mBEEF predicts that cobalt incorporated on the iron sublattice (site 1 of 2) in YbFe2 (space group #194) (12.5% Co-doped) (remark: 4f moments left out) has an electronic density of states near the Fermi level (within about 0.4 eV) of 0.972 states/eV per atom, a spin polarization near E_F of -62.19 %, a total spin moment per cell of 17.23 Bohr magnetons and a largest on-site spin moment of 2.440 Bohr magnetons.
MACE-MPA-0 (machine-learned potential) gives HfZrAsP (space group P-3m1) an elastic stiffness c44 of 118.7 GPa, a ν_VRH of 0.232, a polycrystalline longitudinal elastic wave velocity v_l of 5.523 km/s, a polycrystalline transverse sound velocity of 3.264 km/s and an elastic Debye temperature θ_D of 402.2 K.
BEEF-vdW gives La8Bi3Te4Se (space group #166) an electronic density of states near the Fermi level (within about 0.4 eV) of 0.720 states/eV per atom.
HSE12 gives CaPtSi (0 1 0) (space group #62) (8.7 Å thick layer) (remark: doubtful: it includes the strain energy of another functional's geometry) a γ_surf of 1.06 J/m^2.